Simulation summary

Task: estimate the r2SCAN meta-GGA result for cubic Ca2RuH6 (Fm-3m, No. 225).
Answer: formation energy -0.7 eV per atom

Task: estimate the r2SCAN meta-GGA result for tetragonal B2AsP (I-42d, No. 122).
Answer: formation energy -0.3 eV per atom

Q: What does r2SCAN meta-GGA give for cubic Ba2GaTaO6 (Fm-3m, No. 225)?
A: The formation energy is -3.0 eV per atom.

Task: estimate the r2SCAN meta-GGA result for CaPt3O6 (Cmmm).
Answer: formation energy -1.2 eV per atom

Task: estimate the r2SCAN+U result for MgMnO3 (R-3).
Answer: formation energy -2.4 eV per atom

Task: estimate the r2SCAN+U result for Na3FeF6 (P21/c).
Answer: formation energy -2.9 eV per atom

Q: What does r2SCAN meta-GGA give for Ca2ScNbO6 (P21/c)?
A: The formation energy is -3.4 eV per atom.

Task: estimate the r2SCAN meta-GGA result for tetragonal Ca11(CN2)2N6 (P42/mnm, No. 136).
Answer: formation energy -1.0 eV per atom

Q: What does r2SCAN meta-GGA give for orthorhombic Zr6O11 (Pmm2, No. 25)?
A: The formation energy is -3.6 eV per atom.

As measured, La2Te4O11 (C2/c) has a formation enthalpy of -3116.5 kJ/mol (298.15 K, solution calorimetry).
Q: What does r2SCAN meta-GGA give for monoclinic La2Te4O11 (C2/c, No. 15)?
A: The formation energy is -2.0 eV per atom.

Q: What does r2SCAN+rVV10 give for rhombohedral Bi2Sn3Se6 (R-3m, No. 166)?
A: The formation energy is -0.4 eV per atom.

Task: estimate the r2SCAN meta-GGA result for Sc4Ge2O (I4/mmm).
Answer: formation energy -1.5 eV per atom